DFT results

formula	symmetry	case	theory	surface energy [J/m2]
orthorhombic Nb$_{3}$W	Immm, orthorhombic	(114) face	DFT-r2SCAN	2.78
orthorhombic Ba$_{10}$Au$_{5}$Al	Fmm2, orthorhombic	(111) face	DFT-r2SCAN	0.39